DFT results

An I atom (bonded to Ti) of intact adsorbed TiI4 on unpassivated silicon (100) in the p(2×2) tilted-dimer structure (surface coverage 0.85 nm⁻²) was studied in r²SCAN ΔSCF on r²SCAN+rVV10 geometries (remark: its lab check passed, but had no case like this; at best metastable, as a reacted form is lower; a charge-transfer final state, so the main line may lie higher), where its I 3d5/2 binding energy (referenced to the vacuum level of the adsorbate-free surface, calibrated to one measured line) equals 624.18 eV. Within r²SCAN ΔSCF on r²SCAN+rVV10 geometries, an I atom (in H2ISi; bonded to Si, and to Al of the surface) of reacted SiH2I2 (split into H2ISi (on Al and N) and I (on Al)) on pristine AlN (10-10) facet (surface coverage 1.08 nm⁻²) (remark: its lab check passed, but had no case like this; other products may be lower) is found to have an I 3d5/2 binding energy (referenced to the vacuum level of the adsorbate-free surface, calibrated to one measured line) of 625.31 eV. An I atom (bonded to H, and to Cu of the surface) of intact adsorbed HI on bare (111)-oriented copper surface (surface coverage 1.14 nm⁻²) was studied in r²SCAN ΔSCF on r²SCAN+rVV10 geometries (remark: its lab check passed, but had no case like this; at best metastable, as a reacted form is lower), where its I 3d5/2 BE (vs. EF, one-point calibration to experiment) equals 620.83 eV. Within RPBE ΔSCF on r²SCAN+rVV10 geometries, an I atom (in I3Ti; bonded to Ti) of reacted TiI4 (split into I3Ti (on Co and Si) and I (on Co and Si)) on Si-terminated bare CoSi2(111) surface (outermost trilayer Si-Co-Si) (surface coverage 0.91 nm⁻²) (remark: its lab check passed, but had no case like this; other products may be lower) is found to have an I 3d5/2 BE (vs. EF, one-point calibration to experiment) of 618.75 eV.